DFT results

La8SnBi3Te4 (R-3m) / HSE06 hybrid DFT / average DOS within approximately ±0.4 eV of the Fermi level 0.332 states/eV per atom
PdNiSn4 (P21/c) / DFT (PBEsol) / average DOS within approximately ±0.4 eV of the Fermi level 0.362 states/eV per atom
Pd3Ge4 (R-3m), Cd_{Pd} (next to 7 Ge and 1 Pd), 1 in 12 / HISS / average DOS within approximately ±0.4 eV of the Fermi level 0.304 states/eV per atom
MgRh4In3 (I4/mmm) / HSE06 hybrid DFT / average DOS within approximately ±0.4 eV of the Fermi level 0.157 states/eV per atom / arithmetic mean of the Voigt and Reuss shear moduli 85.87 GPa / Hill-averaged Young's modulus 219.2 GPa / elastic stiffness constant C11 284.2 GPa / elastic stiffness constant C12 91.32 GPa / elastic stiffness constant C13 114.5 GPa